DFT (r2SCAN) predicts that a complex of a Si-on-N antisite and O on the N site (Si_N–O_N) in beta-Si3N4 (P63/m) (-2 charge state, on the nitrogen site with 3 silicon neighbors between 1.73 and 1.74 Å) has a Bader charge of N (one atom 2.8 Å from the defect's centre) of -2.29 e, a Bader charge of Si (one atom 3.2 Å from the defect's centre) of 1.80 e, a Bader charge of Si (one atom 3.3 Å from the defect's centre) of 3.08 e, a Bader charge of Si (one atom 3.5 Å from the defect's centre) of 3.08 e, a Bader charge of N (mean over 2 atoms 3.6 Å from the defect's centre) of -2.29 e and a Bader charge of N (mean over 2 atoms 4.0 Å from the defect's centre) of -2.30 e.